- amorphous oxide with a metal composition of In:Ga:Zn = 3:1:1, In atom (bonded to 6 O; 3.67 Å from the defect) at an O vacancy holding one H (charge -1; as H on metal; the missing O was bonded to 3 In and 1 Ga; nearest metals Ga at 1.7 Å, In at 2.4 Å, In at 2.6 Å, In at 2.9 Å and In at 3.4 Å): DFT (r2SCAN) (remark: not checked against measurements; a learned potential made the glass; it may ionize in a larger cell; metals trap two of the electrons, and in HSE06 such forms are almost never as stable as charge +1; includes a lasting rearrangement of the glass; without the cell's charged background, about 0.2 eV higher per unit of positive charge; with the core hole its sign may differ) initial-state In 1s core-level shift (CLS) from the mean In binding energy in the defect-free film -0.51 eV, initial-state In 1s core-level shift (CLS) from the same atom's binding energy in the pristine structure -0.48 eV
- reaction NH* + O* → OH* + N* on Ru/Si-terminated CsCl-type RuSi(110): rev-vdW-DF2 (remark: this method missed its lab check) reaction barrier referenced to the separately adsorbed reactants 1.25 eV
- Si(111), with one Cl on each top Si atom, after adsorbing 5.2 Cl per nm², removal of one surface atom as SiCl4(g), 1.15 nm² cell: HSE06//r2SCAN+rVV10 (remark: not checked against measurements; a rebuilt layer, which a real surface needn't reach; an upper bound) minimum removal energy over the sites sampled, any ligands coming from the surface 2.14 eV
- O adatom overlayer on Ru(10-11), 0.93 nm² cell: optB88-vdW//rev-vdW-DF2 (remark: the surface itself rearranges; at best metastable in rev-vdW-DF2; a forced packing, past saturation; may be far too high, as forms that rebuild the surface were set aside) ΔE<sub>f</sub> per adsorbate at 17.3 nm^-2 vs. O<sub>2</sub>(g), mean -1.83 eV
- CuAu-ordered Ga<sub>0.5</sub>Al<sub>0.5</sub>As, Na substitutional on Al (Na<sub>Al</sub>), an ordered alloy: hybrid DFT (HSE06) (remark: may be too deep) charge-state transition level (0/-1) referenced to the VBM 0.42 eV, charge-state transition level (0/-1) under the CBM 1.42 eV, charge-state transition level (-1/-2) referenced to the VBM 0.69 eV, charge-state transition level (-1/-2) under the CBM 1.16 eV
- the gas-phase reaction Cd(NEt2)2 → Cd(NHEt)(NEt2) + C2H4: transition-state theory on ωB97M(2)//PBE0-D3(BJ) (remark: not checked against measurements; a lower saddle may have been missed) lg(k∞/s⁻¹) at T = 200 °C -15.0, lg(k∞/s⁻¹) at T = 300 °C -10.0, lg(k∞/s⁻¹) at T = 400 °C -6.5
- H interstitial in low-density amorphous InGaZnO<sub>4</sub> (5.24 g/cm³), 168-atom sample no. 8, Fermi level at the conduction band minimum, against ½H2: DFT (r2SCAN) (remark: a learned potential made the glass; not checked against measurements) formation energy of the energetically most favourable site, charge +1 -1.29 eV, minimum formation energy across sites in the -1 charge state, excluding non-hydride configurations at -1 0.67 eV
- a-HfO<sub>2</sub> slab with 6.7 surface OH per nm², reaction HfI4 → HfI4* (between the inhibitors) at a full inhibitor layer of (dimethylamino)trimethylsilane (bound by SiMe3(NMe2) + H* → SiC3H9* + C2H7N; 2.5 per nm²), less one molecule per cell,, 1.19 nm² cell, gas at 10 Pa: transition-state theory on optB88-vdW//r2SCAN+rVV10 (remark: not checked against measurements; a higher saddle may lie on the way; a lower path may exist; from a constrained structure, not a true saddle; one patch of a glass that a learned potential made; the product can fall back, so it assumes a further step that takes 1 s; the top may be a constrained point on the way into the layer; with estimated vibrations) base-10 logarithm of the per-site net rate in s⁻¹ at 150 °C, assuming no competing reactions 3.9, base-10 logarithm of the per-site net rate in s⁻¹ at 250 °C, assuming no competing reactions 2.5, base-10 logarithm of the per-site net rate in s⁻¹ at 350 °C, assuming no competing reactions -0.2
- V_O defect in amorphous Ga-Zn oxide, Ga/Zn = 1/5, mean over sites: DD-PBE0 (remark: a learned potential made the glass; not checked against measurements; in r2SCAN it would probably ionise first at most sites; a larger cell would probably lower r2SCAN's barrier at most sites) E<sub>m</sub>,min for one vacancy hop, q = 0 1.77 eV
- gas-phase reaction Mo2I8 → 2 MoI4: PBE0-D3(BJ) (remark: not checked against measurements; a ground state's spin is unsure) ΔH<sub>diss</sub> at 298 K 59.2 kJ mol⁻¹, ΔS<sub>reaction</sub> (T = 298 K, P = 1 bar) 173 J/(mol K)
- gas-phase DEA pathway from Ta(SiH<sub>3</sub>)F<sub>4</sub> to the fragment anion SiH<sub>3</sub>⁻ and its neutral counterpart TaF<sub>4</sub>: PBE0-D3(BJ)//ωB97X-D3(BJ) (remark: not checked against measurements) thermochemical threshold at 0 K 0.96 eV
- the reaction acac* + N2H4* → Hacac* + NH2NH* on Rh(211), Hacac: acetylacetone (enol), acac: acetylacetonate: harmonic transition-state theory on optB88-vdW//rev-vdW-DF2 (remark: the same calculation in rev-vdW-DF2 missed its lab check on barriers) log10 of the reverse rate coefficient in s⁻¹ per surface site at 300 °C, for unit coverages of the reacting species 8.6
- hydroxylated α-Al2O3(0001), with 15.3 bridging OH per nm², reaction O-H* + O-AlMe(OiPr)* → (O)2Al(OiPr)* + CH4 (later ligand exchange; following O-H* + AlMe2(OiPr) → O-AlMe(OiPr)* + CH4; the grafted Al is bonded to one O and one OH of the surface), 1.37 nm² cell: RPBE//r2SCAN+rVV10 (remark: not checked against measurements) net reaction energy to the desorbed, separated products -1.05 eV, surface reaction energy excluding product desorption -0.95 eV, E<sub>des</sub> of the gaseous product -0.10 eV
- Mo(OH)N* → MoON* + H* on the Mo/N-terminated β-Mo<sub>2</sub>N(001) surface: r2SCAN+rVV10//rev-vdW-DF2 (remark: the same calculation in rev-vdW-DF2 missed its lab check) activation barrier relative to the adsorbed reactant 1.33 eV
- WSe<sub>2</sub> bilayer in the fully eclipsed AA configuration (AbA AbA), under a vertical pressure of 2 GPa, sites lettered from the bottom, anions in capitals: DFT-LDA (remark: not checked against measurements) total energy (enthalpy under pressure) referenced to AbA BcB stacking 146.24 meV per unit cell, distance from the top atomic plane of the lower layer to the bottom atomic plane of the upper layer 3.528 Å
- HI* → H* + I* on Al-terminated θ-CuAl<sub>2</sub>(001): RPBE//rev-vdW-DF2 activation barrier relative to the adsorbed reactant 0.14 eV, E<sub>TS</sub> − E(gas-phase reactant) 0.14 eV